At the r²SCAN+rVV10 level, a surface N atom (bonded to 2 H and Si, and to Hf of the adsorbate; donating an H bond to N; 0.1 Å below the adsorbate-free surface's top heavy atom; one of 3 alike) beside the adsorbed product of the step Hf-N-H* + SiH2Cl2 → Hf-N-SiH2Cl* + HCl (earlier: HfCl4 binds at N-H and loses Cl as HCl, then NH3 replaces the grafted group's Cl with NH2, releasing HCl (three times)) on β-Si3N4(0001) with 6.0 NH2 and 6.0 NH per nm² (coverage 0.67 per nm²) (remark: the product may have lower forms) shows a minimum bond distance r_min(N–H) of 1.02 Å, a d_max(N–H) of 1.03 Å, a bond distance R(N–Si) of 1.78 Å, a surface–adsorbate N–Hf bond length of 2.29 Å and a hydrogen-bond distance from the donated H to the N acceptor of 2.02 Å.